Compound & Space group & Case & Method & Remark & Surface energy [J/m2] \\
\hline
Mn$_2$Fe$_3$ & C2/m & (001) surface plane, d$_{slab}$ = 4.4 Å & MACE-MPA-0 (machine-learned potential) & - & 2.43 \\
CdZn$_2$S$_2$Se & P3m1 & (11-20) surface plane, d$_{slab}$ = 7.9 Å & PET-OMat-S+D3(BJ) (machine-learned potential) & - & 0.47 \\
NaKCl2 & R-3m & (11-20) surface, 10.6 Å film & GGA-PBE & - & 0.25 \\
TaCr2 & P63/mmc & (10-10) surface, 12.6 Å film & r2SCAN meta-GGA & doubtful: it includes the strain energy of another functional's geometry & 3.44 \\
Al$_2$AsSb & R3m & (11-20) surface plane, d$_{slab}$ = 8.5 Å & GGA-PBE & - & 0.54 \\
Ga$_2$Al$_2$N$_3$P & P3m1 & (11-20) surface plane, d$_{slab}$ = 6.6 Å & MACE-MPA-0 (machine-learned potential) & - & 0.98 \\
GeSc2Se2Te2 & Imm2 & (010) surface, 8.5 Å film & GGA-PBEsol & - & 0.36 \\
lead hafnate & Pnma & (001) surface plane, d$_{slab}$ = 8.7 Å & MACE-MPA-0 (machine-learned potential) & doubtful & 1.00 \\